Computed values

r2SCAN run on baddeleyite-type HfO₂, Rh-on-Hf substitution finished: Bader charge of the Rh atom (defect charge +2) = 1.93 e, Bader charge of the Rh atom (defect charge +1) = 1.82 e, Bader charge of the Rh atom (defect charge 0) = 1.67 e, Bader charge of the Rh atom (defect charge -1) = 1.39 e, Bader charge of the Rh atom (defect charge -3) = 0.60 e
r²SCAN+rVV10 run on h-BN, Rh-on-B substitution finished: Bader charge of the Rh atom (defect charge +2) = 1.23 e, Bader charge of the Rh atom (defect charge +1) = 1.13 e, Bader charge of the Rh atom (defect charge 0) = 0.93 e, Bader charge of the Rh atom (defect charge -1) = 0.71 e, Bader charge of the Rh atom (defect charge -3) = 0.27 e
r2SCAN run on bixbyite In₂O₃, Rh-on-In substitution, substitutional site 8a, coordination number 6 with O ligands, mean bond length at the site 2.18 Å finished: Bader charge of the Rh atom (defect charge +3) = 1.92 e, Bader charge of the Rh atom (defect charge +2) = 1.84 e, Bader charge of the Rh atom (defect charge +1) = 1.67 e, Bader charge of the Rh atom (defect charge 0) = 1.39 e
HSE06 run on Rh on Mo's site in free-standing monolayer 2H-MoSe2 (remark: such sites, shapes and spins missed their lab check) finished: Bader charge of the Rh atom (charge 0) = 0.12 e, distance from the Rh atom to its nearest neighbour, Se (charge -1) = 2.45 Å, Bader charge of the Rh atom (charge -1) = 0.14 e, distance from the Rh atom to its nearest neighbour, Se (charge -2) = 2.39 Å, Bader charge of the Rh atom (charge -2) = 0.11 e
r²SCAN+rVV10 run on tetragonal SnO, Rh-on-Sn substitution finished: Bader charge of the Rh atom (defect charge 0) = 0.78 e, Bader charge of the Rh atom (defect charge -1) = 0.50 e
r2SCAN run on rhombohedral ZnInGaO₄ (R3m), Rh-on-Ga substitution finished: Bader charge of the Rh atom (defect charge +2) = 1.73 e, Bader charge of the Rh atom (defect charge +1) = 1.60 e, Bader charge of the Rh atom (defect charge 0) = 1.37 e, Bader charge of the Rh atom (defect charge -1) = 1.00 e
HSE06 run on Rh substitutional at the Pt site of freestanding single-layer 1T-PtSe₂ (remark: such sites, shapes and spins missed their lab check) finished: Bader charge of the Rh atom (charge -1) = 0.32 e
r²SCAN+rVV10 run on 2H-WS₂ (P6₃/mmc), Rh-on-W substitution (remark: this charge state isn't settled) finished: Bader charge of the Rh atom (defect charge +1) = 0.37 e